## amorphous SiO<sub>2</sub> surface bearing 4.1 OH groups per nm², MoF6 adsorbed on a full inhibitor layer of ethanol (bound by EtOH + OH* → C2H5O* + H2O; 3.4 per nm²), less one molecule per cell,, 1.45 nm² cell
rev-vdW-DF2//r2SCAN+rVV10 results
remark: not checked against measurements; one patch of a glass that a learned potential made; the slab has a lower form
molecular adsorption energy, E(surface + molecule) − E(surface) − E(molecule): -0.27 eV

## amorphous In-Zn oxide (In:Zn = 1:1), O atom (bonded to 4 In; 3.80 Å from the defect) at interstitial H (charge +1; as a hydroxyl; nearest metals Zn at 2.4 Å, In at 2.5 Å, Zn at 2.6 Å, In at 2.6 Å and In at 2.7 Å)
HSE06 on r2SCAN geometries results
remark: such values missed their lab check; a learned potential made the glass
oxygen-17 quadrupolar coupling C_Q: 1.65 MHz

## C at the Σ13 (320)[001] symmetric tilt grain boundary in fcc Cu, one solute atom per 0.69 nm²
PBEsol results
remark: the same calculation in r2SCAN missed its lab check
segregation energy at the most stable site, relative to an interstitial site in bulk Cu (negative = favorable segregation): -0.71 eV

## excess Cu atom in non-crystalline Y<sub>2</sub>O<sub>3</sub>, charge +1, Fermi level at mid-gap, mean over cells' lowest sites
DD-PBE0 on r2SCAN geometries results
remark: not checked against measurements; a learned potential made the glass; the glass settled further in some cells
dissolution energy with respect to a free Cu atom: -3.32 eV

## transfer of one hydrogen atom from adsorbed CH<sub>2</sub>CH to the Mo/N-terminated β-Mo<sub>2</sub>N(001) surface to leave adsorbed CH<sub>2</sub>C
harmonic transition-state theory on optB88-vdW//rev-vdW-DF2 results
remark: the same calculation in rev-vdW-DF2 missed its lab check on barriers
log10 of the forward rate constant in s⁻¹ at 200 °C: 11.8
log10 of the forward rate constant in s⁻¹ at 300 °C: 12.0
log10 of the forward rate constant in s⁻¹ at 400 °C: 12.1
common logarithm of the rate constant of the back reaction in s⁻¹ per site, at 300 °C and unit coverages: 6.8

## InGaZnO4 (R3m) with Ce on 25% of the Ga sites (3.1×10²¹ cm⁻³), crystal with Ga and Zn in separate layers, periodic array of neutral dopants, at the undoped r2SCAN lattice, no spin-orbit coupling
r²SCAN results
remark: not checked against measurements; its carriers are neither clearly free nor bound
shift of the valence band maximum on doping, referenced to the host atomic cores: -0.037 eV
unfolded weight at the valence band edge E<sub>v</sub>: 88 %
Ce character of the VBM: 0.5 %
exchange splitting of the valence band maximum (minority minus majority spin): 0.005 eV

## single W atom on unsupported 1H-phase MoSe<sub>2</sub> monolayer with a pore left by removing one Mo and its full shell of six Se
r2SCAN+rVV10 results
remark: not checked against measurements; the empty opening is metastable; leaving the opening costs more
through-sheet diffusion barrier from where the atom lands: 1.04 eV
cross-layer diffusion barrier from the global-minimum site: 1.22 eV

## CH2CO adsorbed on Mo(321)
optB88-vdW//rev-vdW-DF2 results
remark: the same calculation in rev-vdW-DF2 missed its lab check on binding energies
adsorption free energy in the harmonic approximation at 200 °C and 10 Pa: -1.54 eV
adsorption free energy in the harmonic approximation at 300 °C and 10 Pa: -1.25 eV
adsorption free energy in the harmonic approximation at 400 °C and 10 Pa: -0.98 eV

## Si(OH)<sub>3</sub>-OGe(OH)<sub>3</sub> + H2O (aqueous Si–O cleavage, SiGe oxide cluster model), 3 further explicit waters, in pure water, associative path
PBE0-D3(BJ)/SMD//B3LYP-D4 results
remark: this method missed its lab check
Gibbs free energy barrier at 25 °C (largest rise from the reactants or any preceding minimum): 75.1 kJ/mol
common logarithm of the transition-state theory (TST) rate per bond per second in pure water at 25 °C: -0.4

## gas-phase dissociation Hnacnac⁺ → CH3NC(CH3)CHCCH3 + NHMe⁺ (rearranged), parent molecule: N,N'-dimethyl-2,4-pentanediimine (enamine)
ωB97M-V//ωB97X-D3(BJ) results
remark: not checked against measurements
reaction energy for dissociation at 0 K: 3.53 eV

## H-terminated Si<sub>0.25</sub>Ge<sub>0.75</sub>(001)-(2×1) apart from the reaction site, reaction SiHCl3(g) → SiHCl2* + Cl* (dissociative adsorption) at the two atoms of one dimer (bare Si and bare Si), 2.51 nm² cell
transition-state theory on RPBE//r2SCAN+rVV10 results
remark: r2SCAN+rVV10 missed its lab check on barriers; one random arrangement of the alloy
base-10 logarithm of the per-site rate (s⁻¹, per free site) of barrier crossing from the gas at 1 Torr and 300 °C: -3.6
base-10 logarithm of the per-site rate (s⁻¹, per free site) of barrier crossing from the gas at 1 Torr and 400 °C: -2.9
base-10 logarithm of the per-site rate (s⁻¹, per free site) of barrier crossing from the gas at 1 Torr and 500 °C: -2.3

## AlN (wurtzite), Be content 8.33% and Ti content 8.33% of cation sites, stress-free, one quasi-random Al40Be4Ti4N48 cell
LDA results
remark: the same calculation in r2SCAN+rVV10 missed its lab check
ordinary component of the high-frequency dielectric tensor, E ⊥ c: 4.94
high-frequency relative permittivity ε<sub>∞</sub> along c: 5.37